* baddeleyite (zirconia), Zr_i center, net spin 1 μB at charge +3 and 0 μB at charge +2: HSE06 (remark: the host also self-traps holes; such values missed their lab check) FWHM at 0 K of the luminescence from hole capture by a centre of charge +2 0.47 eV
* 4H-silicon carbide, complex formed by a C monovacancy and vanadium substituting for Si, on the hexagonal site of C and the hexagonal site of Si, net spin 1 μB at charge 0 and 0 μB at charge -1: DD-r2SCAN (remark: the spin is unsure; a lower electronic state was found; such values missed their lab check) free-to-bound emission linewidth at 0 K (electron capture in charge state 0) 0.45 eV
* low quartz (silica), V_O–Zr_Si center, net spin 0 μB at charge 0 and 1 μB at charge -1: r2SCAN (remark: such values missed their lab check) FWHM at 0 K of the luminescence from hole capture by a centre of charge -1 0.60 eV
* c-silicon, Te_Si–Sn_Si center, net spin 1 μB at charge +1 and 0 μB at charge 0: HSE06 (remark: depends on the cell's size; such values missed their lab check) free-to-bound emission linewidth at 0 K (electron capture in charge state +1) 0.04 eV, FWHM at 0 K of the luminescence from hole capture by a centre of charge 0 0.05 eV
* α-alumina in R-3c, Cu_i center, net spin 1 μB at charge +2 and 0 μB at charge +1: DD-r2SCAN (remark: such values missed their lab check) free-to-bound emission linewidth at 0 K (electron capture in charge state +2) 0.85 eV, FWHM at 0 K of the luminescence from hole capture by a centre of charge +1 0.83 eV
* w-aluminum nitride, Tc_Al center, net spin 4 μB at charge 0 and 5 μB at charge -1, in a metastable form at charge 0: HSE06 (remark: such values missed their lab check) free-to-bound emission linewidth at 0 K (electron capture in charge state 0) 0.53 eV, FWHM at 0 K of the luminescence from hole capture by a centre of charge -1 0.51 eV
* bixbyite yttrium oxide, Al_Y center, on the Y site with 6 O neighbours at a mean 2.28 Å, net spin 0 μB at charge 0 and 1 μB at charge -1: HISS (remark: the host also self-traps holes; such values missed their lab check) FWHM at 0 K of the luminescence from hole capture by a centre of charge -1 0.57 eV